- bare Cu(111) slab, surface Cu atom (bonded to 9 Cu, and to I of the adsorbate; level with the adsorbate-free surface's top heavy atom; one of 8 alike) beside reacted GaI3 (split into GaI (on Cu) and 2 × I (on Cu)), surface coverage 1.14 nm⁻²: RPBE ΔSCF on r2SCAN+rVV10 geometries (remark: its lab check passed, but had no case like this; other products may be lower) core-level Cu 2p3/2 binding energy (from the Fermi level, calibrated to one measured line) 932.70 eV, core-level Cu 2p3/2 binding-energy shift (relative to the substrate's own line) -0.11 eV